Relaxed structures from a DFT study of the etch step ClF3(g) → ClF2 (on 1 Si) + F (on 1 Si) (ClF3 breaking its Cl-F bond) on bare Si(111), with adatoms and rest atoms (2×2)

They can include metastable forms and reference structures, such as a clean host or a free molecule. Learned potentials proposed many of the starting structures, and made any amorphous part.

A slab (ClF3H12Si75), relaxed in r2SCAN+rVV10 with the first 36 atoms held:
91
Lattice="13.3149 0 0 -6.6574 11.531 0 0 0 27.5" pbc="T T F"
H 2.221 0.004 6
H 8.894 0.004 6.002
H 5.542 1.939 6.002
H 12.199 1.91 6.002
H 2.236 3.848 6.002
H 8.879 3.847 6
H -1.115 5.782 6.002
H 5.541 5.754 6.002
H -4.421 7.691 6.002
H 2.221 7.691 6
H -1.116 9.598 6.002
H 5.543 9.626 6.002
Si 2.219 0 7.497
Si 8.877 0 7.497
Si -1.11 1.922 7.497
Si 5.548 1.922 7.497
Si 2.219 3.844 7.497
Si 8.877 3.844 7.497
Si -1.11 5.766 7.497
Si 5.548 5.766 7.497
Si -4.438 7.687 7.497
Si 2.219 7.687 7.497
Si -1.11 9.609 7.497
Si 5.548 9.609 7.497
Si 0 0 8.282
Si 6.657 0 8.282
Si 3.329 1.922 8.282
Si 9.986 1.922 8.282
Si 0 3.844 8.282
Si 6.657 3.844 8.282
Si -3.329 5.766 8.282
Si 3.329 5.766 8.282
Si 0 7.687 8.282
Si 6.657 7.687 8.282
Si -3.329 9.609 8.282
Si 3.329 9.609 8.282
Si 3.291 1.856 10.64
Si 9.959 1.987 10.62
Si 6.739 3.845 10.637
Si 9.962 5.705 10.621
Si 3.302 5.817 10.632
Si 0.045 7.694 10.617
Si 3.305 9.58 10.618
Si -3.37 9.655 10.613
Si -6.594 11.516 10.614
Si 6.642 0.023 10.679
Si -0.015 3.813 10.674
Si 6.693 7.691 10.663
Si 11.103 0.019 11.087
Si 4.448 3.835 11.082
Si -2.23 7.686 11.088
Si 1.098 1.907 11.536
Si 7.774 1.913 11.541
Si 1.09 5.75 11.467
Si 7.773 5.779 11.536
Si 4.467 7.701 11.464
Si 1.103 9.626 11.487
Si 7.766 9.605 11.536
Si -2.224 11.511 11.535
Si -2.21 3.846 11.552
Si 11.102 0.017 13.314
Si -2.231 7.679 13.313
Si 4.46 3.816 13.353
Si 7.877 2.046 13.95
Si 1.054 5.749 13.896
Si 7.882 5.69 13.944
Si 4.526 7.732 13.892
Si -5.452 9.741 13.939
Si 1.089 9.687 13.93
Si 1.081 1.851 13.953
Si 10.979 3.847 13.961
Si -2.261 11.49 13.951
Si 2.238 7.709 14.086
Si 5.544 2.008 14.471
Si 2.357 3.825 14.489
Si 5.539 5.638 14.479
Si -4.261 7.72 14.531
Si 5.521 9.841 14.536
Si 9.098 0.052 14.557
Si 12.073 1.784 14.558
Si -1.263 5.923 14.558
Si -1.223 9.412 14.559
Si 2.294 0.125 15.049
Si 8.89 3.867 15.016
Si 4.471 3.845 15.766
Si 11.119 0.007 15.949
Si -2.259 7.681 15.949
F 2.94 1.253 16.113
Cl -4.989 10.554 16.809
F -2.228 7.678 17.544
F 4.451 11.512 17.545
